DFT results

According to r2SCAN meta-GGA, a neutral oxygen vacancy in In1 Ni2 O6 Pb1 (R3) has a vacancy-induced change in total magnetic moment of 0.00 Bohr magnetons.
According to HSE06 hybrid DFT, CeHf3O8 (P-1) has a calculated bandgap of 4.06 eV.
According to the study of adsorption in HSE06 (starting from r2SCAN's structures), the (102) surface of Zn4Se3S (I-42m) (slab: large) has a CO adsorption energy (HSE06) of -0.24 eV.
According to r2SCAN+rVV10, As4 Cd1 Ge1 In2 (I-42m) has a ΔE_f of -0.24 eV per atom.
At the r2SCAN meta-GGA level, Mn1 Ni5 (C2/m) shows a ΔE_f of -0.09 eV per atom.
According to r2SCAN meta-GGA, HfTeO5 (P21/c) has an E_ST(h⁺) of 0.76 eV and a STH level depth of 2.14 eV.
At the r2SCAN meta-GGA level, As1 B23 Ni32 (Pm) (NSP calculation) shows a mass per unit volume of 7.78 g/cm^3, an E_coh per atom of 5.52 eV per atom and a DOS at E_F of 0.396 per eV per atom.
According to r2SCAN+rVV10, Ag3 Cl8 In1 (C2/m) (remark: the magnetic order is undecided) has a net spin moment of 0.17 Bohr magnetons per atom.